rev-vdW-DF2 gives the Ru adatom on O-precovered Ru(101̄5) (11.8 O/nm²) (in-plane cell area 1.35 nm²) (remark: this method missed its lab check on clean surfaces; the layer rearranges into a higher form than its reference, and a lower one may exist; the search may have missed a lower arrangement of the layer) a formation energy referenced to solid Ru of -0.08 eV and a ΔE_ads relative to the clean surface (positive = weaker adsorption) of -0.50 eV. RPBE//rev-vdW-DF2 predicts that Ir(100) with adsorbed cyclo-CCHCHCHCHCH (remark: the same calculation in rev-vdW-DF2 missed its lab check) has a formation energy referenced to gas-phase CH₄ and H₂ of 6.80 eV. DFT-r2SCAN predicts that interstitial H near the Si(001)/HfSiO₄ interface (0.2 Å into the amorphous HfSiO4 from interface 1, the upper (001) face of Si against HfSiO4, bonded to 1 Hf + 1 Si at charge +1, bonded to 1 Si at charge -1, Fermi level at the VBM of Si, against H2 molecules) (remark: one site in one model; not checked against measurements) has a ΔHf (q = -1) of 1.21 eV. optB88-vdW//rev-vdW-DF2 predicts that SiI adsorbed on Si-terminated HfSi(210) (axes b < c < a) (remark: the same calculation in rev-vdW-DF2 missed its lab check; some starts fell apart, so it may be short-lived) has a formation energy (gas-phase references: SiH₄, HI, H₂) of -1.52 eV. rev-vdW-DF2 gives CH₃C(CH)O adsorbed on the Al/Cu-terminated (001) surface of η2-CuAl, indexed with b < c < a (remark: this method missed its lab check) a formation energy (gas-phase references: CH₄, H₂O, H₂) of 1.65 eV. rev-vdW-DF2 predicts that OH adsorbed on Mo(110) already carrying 6.2 I adatoms per square nanometre (in-plane cell area 1.12 nm²) (remark: this method missed its lab check on clean surfaces) has a formation energy referenced to gas-phase H₂O and H₂ of -1.02 eV and a ΔE_ads relative to the clean surface (positive = weaker adsorption) of 0.39 eV. HISS predicts that O interstitial in amorphous InGaZnO₄ (cooling rate 270 K/ps) (at a site where it rests at charge 0 as a peroxide ion, with O bonded to In at 2.15 Å, In at 2.21 Å, Zn at 2.36 Å, and O bonded to Zn at 1.99 Å, Zn at 2.12 Å, Fermi level at the conduction band minimum, against ½O2) (remark: a learned potential made the glass; not checked against measurements, and a related check on crystals missed; a single hole may be bound too weakly; one site in one model; a lower form of another sort isn't counted) has a charged-state formation energy (q = -1) of 0.13 eV. DFT-HSE06 gives H_i near the a-La₂O₃/a-HfO₂ interface (in a-HfO₂ 3.8 Å from interface 1, bound to 1 O at charge +1, to 2 Hf + 2 La at charge -1, Fermi energy at the a-La₂O₃ valence-band edge, against the isolated H₂ molecule) (remark: one site in one model; its depth differs with its charge; not checked against measurements) a ΔHf (q = +1) of -2.33 eV and a ΔHf (q = -1) of 3.69 eV. RPBE//rev-vdW-DF2 predicts that Ni(CH2CHCH2)Cp adsorbed on Al/Ni-terminated NiAl(110) precovered with 4.3 C2H5 per nm² (in-plane cell area 0.94 nm²) (remark: the same calculation in rev-vdW-DF2 missed its lab check on clean surfaces) has an E_form referenced to the isolated gas-phase Ni(allyl)Cp molecule of 1.08 eV and a ΔE_ads relative to the clean surface (positive = weaker adsorption) of 0.91 eV. DFT-HSE06 gives Zn on Al's site near the interface of amorphous Al2O3 on amorphous InGaZn4O7 (0.9 Å into the amorphous Al2O3 from interface 2, at a site bonded to 5 O, Fermi level at the VBM of amorphous InGaZn4O7, against hcp Zn and fcc Al) (remark: one site in one model; a hybrid's energy for a metal is a doubtful reference; not checked against measurements) a ΔHf (q = 0) of 5.59 eV. HISS gives interstitial O near the interface of Si4O5N2 on Si(001) (2.7 Å into the amorphous Si4O5N2 from interface 1, bonded to 1 N + 1 Si at charge 0, bonded to 2 Si at charge -2, Fermi level at the VBM of Si, against O2 molecules) (remark: one site in one model; not checked against measurements) a ΔHf (q = 0) of 0.06 eV and a ΔHf (q = -2) of 1.64 eV. HISS gives Hf-on-Ga substitutional defect near the amorphous HfO₂/amorphous InGaZnO₄ heterointerface (2.9 Å into the amorphous InGaZnO4 from interface 1, at a site bonded to 4 O, Fermi level at the VBM of amorphous InGaZnO4, against hcp Hf and α-Ga) (remark: one site in one model; a hybrid's energy for a metal is a doubtful reference; not checked against measurements) a ΔHf (q = +1) of -8.05 eV. optB88-vdW//rev-vdW-DF2 gives the C₂H₅ adsorbate on Rh(100) (remark: the same calculation in rev-vdW-DF2 missed its lab check) a formation energy referenced to gas-phase CH₄ and H₂ of 0.85 eV. RPBE//rev-vdW-DF2 predicts that CN adsorbed on Si-terminated IrSi(011) (axes b < a < c) precovered with 15.3 Si per nm² (1.57 nm² cell) (remark: the same calculation in rev-vdW-DF2 missed its lab check on clean surfaces; the layer is metastable) has a formation energy (gas-phase references: CH₄, NH₃, H₂) of 2.45 eV and a ΔE_ads relative to the clean surface (positive = weaker adsorption) of -0.40 eV. optB88-vdW//rev-vdW-DF2 predicts that [CH3][N]1[SiH2]2[N]([CH3])[C]12[CH3] adsorbed on Ni/Si-terminated NiSi(010) (axes b < a < c) (remark: the same calculation in rev-vdW-DF2 missed its lab check; a bond is so stretched that an adsorbate may be little more than its pieces; some starts fell apart, so it may be short-lived) has a formation energy relative to CH₄(g), NH₃(g), SiH₄(g) and H₂(g) of 2.13 eV. DFT-r2SCAN gives a Si vacancy defect near the (001) Si/Si₂N₂O interface (distance to interface 2: 9.0 Å, within Si, site coordination: 4 Si, Fermi level: Si VBM, reference phase: Si) (remark: one site in one model; the defect moves or rebonds away from this site; not checked against measurements) a ΔHf (q = -1) of 4.31 eV and a ΔHf (q = -2) of 5.02 eV. DFT-r2SCAN gives N-on-O substitutional defect near the amorphous SiO₂/amorphous InGaZnO₄ heterointerface (3.0 Å into the amorphous InGaZnO4 from interface 1, at a site bonded to 1 Ga + 1 In + 2 Zn, Fermi level at the VBM of amorphous InGaZnO4, against N2 molecules and O2 molecules) (remark: one site in one model; includes a wider rearrangement of the stack; not converged with the cell's size; an unsure charge correction; not checked against measurements) a ΔHf (q = +5) of -2.54 eV and a ΔHf (q = +4) of -0.22 eV. r2SCAN+rVV10//rev-vdW-DF2 gives SiH₂SiH₂ adsorbed on the Si-terminated Mo₃Si(110) surface pre-covered by 17.7 F nm⁻² (in-plane cell area 1.35 nm²) (remark: the same calculation in rev-vdW-DF2 missed its lab check on clean surfaces; the surface itself rearranges; only a state on top of the layer, and a chemisorbed one may have been missed) a formation energy referenced to gas-phase SiH₄ and H₂ of 2.01 eV. r2SCAN+rVV10//rev-vdW-DF2 gives atomic Si adsorbed on Co/Si-terminated CoSi2(110) (remark: the same calculation in rev-vdW-DF2 missed its lab check) a formation energy referenced to gas-phase SiH₄ and H₂ of -0.26 eV. HISS gives interstitially incorporated O close to where the SiO₂ film meets the 4H-SiC(112̄0) substrate (1.4 Å into the 4H-SiC from interface 1, bonded to 2 Si at charge +2, bonded to 3 Si at charge -2, Fermi level at the VBM of 4H-SiC, against O2 molecules) (remark: one site in one model; includes a wider rearrangement of the stack; the defect moves or rebonds away from this site; not checked against measurements) a ΔHf (q = 0) of -1.22 eV, a ΔHf (q = -1) of 2.93 eV and a ΔHf (q = -2) of 6.71 eV. RPBE//rev-vdW-DF2 predicts that SiH3SiH2SiH2 adsorbed on Si-terminated TaSi2(10-12) precovered with 3.9 N(CH3)2 per nm² (1.53 nm² cell) (remark: the same calculation in rev-vdW-DF2 missed its lab check on clean surfaces; the surface itself rearranges; the layer rearranges into a higher form than its reference, and a lower one may exist; an adsorbed state may be short-lived) has a formation energy referenced to gas-phase SiH₄ and H₂ of 1.58 eV and a ΔE_ads relative to the clean surface (positive = weaker adsorption) of 1.96 eV. optB88-vdW//rev-vdW-DF2 gives the CHC(O)O adsorbate on Pt(111) (remark: the same calculation in rev-vdW-DF2 missed its lab check) a formation energy (gas-phase references: CH₄, H₂O, H₂) of 3.38 eV. RPBE//rev-vdW-DF2 predicts that HfH(NH2)CpCl2 adsorbed on Hf/N-terminated HfN(100) (remark: the same calculation in rev-vdW-DF2 missed its lab check) has a ΔE_form, energy zero set by solid Hf and CH₄, HCl, NH₃ and H₂ gases of -0.33 eV. rev-vdW-DF2 predicts that RhCl(CO) adsorbed on (110)-oriented, Al/Rh-terminated RhAl after prior adsorption of 4.0 Cl atoms per nm² (in-plane cell area 1.01 nm²) (remark: this method missed its lab check on clean surfaces; the layer rearranges into a higher form than its reference, and a lower one may exist) has a ΔE_form, energy zero set by solid Rh and CH₄, H₂O, HCl and H₂ gases of 0.39 eV and a ΔE_ads relative to the clean surface (positive = weaker adsorption) of 0.24 eV. DFT-HSE06 gives the Sb_Si point defect near the interface of SiO₂ on Si₃N₄ (1.3 Å into the amorphous SiO2 from interface 2, at a site bonded to 1 N + 3 O, Fermi level at the VBM of amorphous Si3N4, against rhombohedral Sb and Si) (remark: one site in one model; not checked against measurements) a ΔHf (q = +1) of 5.13 eV, a ΔHf (q = 0) of 5.42 eV and a ΔHf (q = -1) of 6.48 eV. HISS gives an H atom in an interstitial position near the boundary between orthorhombic Hf₀.₅Zr₀.₅O₂(100) and amorphous Al₂O₃ (0.2 Å into the orthorhombic Hf0.5Zr0.5O2 from interface 2, bonded to 1 O at charge +1, bonded to 1 Al at charge -1, Fermi level at the VBM of orthorhombic Hf0.5Zr0.5O2, against H2 molecules) (remark: one site in one model; the H stays a proton, with its electrons on the stack's own atoms; not checked against measurements) a ΔHf (q = 0) of 2.11 eV. DFT-r2SCAN gives interstitial Si near the interface of SiO2 on Si(001) (model 3) (5.4 Å into the Si from interface 1, bonded to 4 Si at charge +2, bonded to 4 Si at charge -1, Fermi level at the VBM of Si, against Si) (remark: one site in one model; the defect moves or rebonds away from this site; not checked against measurements) a ΔHf (q = 0) of 3.99 eV and a ΔHf (q = -1) of 4.94 eV. HSE06 (relaxed in HSE06) predicts that O-site N in amorphous Ga-Zn mixed oxide ([Ga]:[Zn] = 1:2) (for EF at the conduction band minimum and ½N₂ and ½O₂ reservoirs, at the oxygen site formerly bound to gallium at 1.86 and 1.88 Å and zinc at 1.96 Å) (remark: a learned potential made the glass; not checked against measurements, and a related check on crystals missed; one site in one model) has a charged-state formation energy (q = +1) of 6.04 eV, a charged-state formation energy (q = 0) of 4.45 eV and a charged-state formation energy (q = -1) of 3.22 eV. DFT-r2SCAN gives interstitial O near the interface of Al2O3 on cation-terminated In0.5Ga0.5As(001) (3.0 Å into the In0.5Ga0.5As from interface 2, the lower cation-terminated (001) face of In0.5Ga0.5As against Al2O3, bonded to 1 As + 1 Ga at charge 0, bonded to 2 Al + 1 Ga at charge -2, Fermi level at the VBM of In0.5Ga0.5As, against O2 molecules) (remark: one site in one model; its depth differs with its charge; not checked against measurements) a ΔHf (q = -2) of -0.29 eV. RPBE//rev-vdW-DF2 gives H atom on the mixed Al/Ir-terminated IrAl(110) surface bearing 2.9 N(CH₃)₂/nm² (in-plane cell area 1.02 nm²) (remark: the same calculation in rev-vdW-DF2 missed its lab check on clean surfaces) a formation energy with H₂(g) as the reference state of -0.62 eV and a ΔE_ads relative to the clean surface (positive = weaker adsorption) of -0.10 eV. DFT-HSE06 gives N on O's site near the interface of amorphous Al2O3 on amorphous In3GaZn2O8 (0.1 Å into the amorphous In3GaZn2O8 from interface 1, at a site bonded to 1 Al + 1 Ga + 1 In, Fermi level at the VBM of amorphous In3GaZn2O8, against N2 molecules and O2 molecules) (remark: one site in one model; not converged with the cell's size; not checked against measurements) a ΔHf (q = +1) of 3.29 eV. RPBE//rev-vdW-DF2 predicts that Ru(dmbd)(CO)2 adsorbed on Al/Ru-terminated RuAl(110) (dmbd: 2,3-dimethylbutadiene) (remark: the same calculation in rev-vdW-DF2 missed its lab check) has a ΔEf [Ru(s), CH₄(g), H₂O(g), H₂(g) reference] of 9.31 eV.